G0W0 with spin-orbit coupling run on monoclinic CsGaSbBr₇ (Cm, no. 8) finished: calculated bandgap energy = 4.5 eV
HSE06 hybrid DFT run on rhombohedral Ac₂CCl₂ (R3̄m, no. 166) finished: calculated bandgap energy = 1.0 eV
HSE06 hybrid DFT run on cubic NaPF₆ (Fm3̄m, no. 225) finished: calculated bandgap energy = 9.8 eV
HSE06 hybrid DFT run on rhombohedral CoGaO₃ (R3c, no. 161) finished: calculated bandgap energy = 3.5 eV
HSE06 hybrid DFT run on orthorhombic Rb₂PtTe₂ (Immm, no. 71) finished: calculated bandgap energy = 1.7 eV
HSE06 hybrid DFT run on RbNaSiO3 (P21) finished: calculated bandgap energy = 5.9 eV
G0W0 with spin-orbit coupling run on tetragonal RbCl₃ (P4/mmm, no. 123) finished: calculated bandgap energy = 4.4 eV
HSE06 hybrid DFT run on rhombohedral Cu₂Al₃TaS₈ (R3̄m, no. 166) finished: calculated bandgap energy = 0.8 eV
HSE06 hybrid DFT run on tetragonal ZrSn₂O₆ (P4₂/mnm, no. 136) finished: calculated bandgap energy = 4.3 eV
DD-r2SCANH with spin-orbit coupling run on AgCd2AlTe4 (I-42m) finished: calculated bandgap energy = 1.9 eV
DD-RSH-CAM with spin-orbit coupling run on rhombohedral CaGaSnN₃ (R3m, no. 160) finished: calculated bandgap energy = 2.9 eV
HSE06 hybrid DFT run on monoclinic Lu(SeO₃)F (P2₁/m, no. 11) finished: calculated bandgap energy = 5.5 eV
DD-RSH-CAM with spin-orbit coupling run on rhombohedral Tl₃InCl₄ (R3̄m, no. 166) finished: calculated bandgap energy = 2.5 eV
HSE06 hybrid DFT run on NOF3 (P-3m1) finished: calculated bandgap energy = 7.4 eV
r2SCAN+rVV10 run on monoclinic BaAg₂Bi₂ (P2₁/m, no. 11) finished: calculated bandgap energy = 0.0 eV
HSE06 hybrid DFT run on tetragonal Mg₄ZnO₅ (I4/mmm, no. 139) finished: calculated bandgap energy = 4.7 eV
HSE06 hybrid DFT run on monoclinic Zn₃BeS₄ (Pm, no. 6) finished: calculated bandgap energy = 3.9 eV
an optimally tuned hybrid with spin-orbit coupling run on rhombohedral BiCl₃ (R3̄c, no. 167) finished: calculated bandgap energy = 2.4 eV
HSE06 hybrid DFT run on orthorhombic Cs₂HfSeS₂ (Cmcm, no. 63) finished: calculated bandgap energy = 2.8 eV
HSE06 hybrid DFT run on trigonal Bi₂Br₃Cl₃ (P312, no. 149) finished: calculated bandgap energy = 3.5 eV
r2SCAN+rVV10 run on monoclinic LuScW₂N₆ (C2/c, no. 15) finished: calculated bandgap energy = 2.4 eV
HSE06 hybrid DFT run on rhombohedral LuSb₂O₄Cl (R3̄m, no. 166) finished: calculated bandgap energy = 3.2 eV
DD-r2SCANH with spin-orbit coupling run on monoclinic KSiPTe (Cc, no. 9) finished: calculated bandgap energy = 2.3 eV
DD-r2SCANH with spin-orbit coupling run on trigonal SrCa₂I₆ (P312, no. 149) finished: calculated bandgap energy = 5.5 eV
HSE06 hybrid DFT run on rhombohedral KSn₂SbTe₄ (R3̄m, no. 166) finished: calculated bandgap energy = 0.6 eV
r2SCAN+rVV10 run on Pd2AuTl3 (Cmmm) finished: calculated bandgap energy = 0.0 eV
r2SCAN meta-GGA run on Lu2W3O12 (Pbcn) finished: calculated bandgap energy = 5.1 eV
r2SCAN meta-GGA run on rhombohedral Ra₃Au (R3̄c, no. 167) finished: calculated bandgap energy = 0.0 eV
rev-vdW-DF2 run on BaBiPo2Te (P4/nmm) finished: calculated bandgap energy = 0.0 eV
HSE06 hybrid DFT run on orthorhombic SrIrH₇ (Cmcm, no. 63) finished: calculated bandgap energy = 3.8 eV
HSE06 hybrid DFT run on Li2CeF6 (P-31m) finished: calculated bandgap energy = 5.1 eV
GW (G0W0 from r2SCAN) run on NaMg2As2H (P3m1), start: r²SCAN finished: calculated bandgap energy = 2.2 eV